Computed values

hybrid DFT (HSE06) predicts that C on O's site in bixbyite In2O3 in Ia-3 (charge +3, spin 1/2, about C1 symmetry, nucleus: In with 5 O at 2.11 to 2.18 Å, 3.32 Å from the atom with the most spin) (remark: this charge is never the stable one) has a NQCC of ¹¹⁵In of 136 MHz, an EFG asymmetry parameter η of 0.50, a Voronoi spin population of the atom of 0.154 electrons, a s-projected spin magnetization within the atom's PAW sphere of 0.034 electrons, a p-orbital spin population in the atom's PAW sphere of 0.025 electrons and an atomic d spin population ρd (PAW sphere) of 0.011 electrons.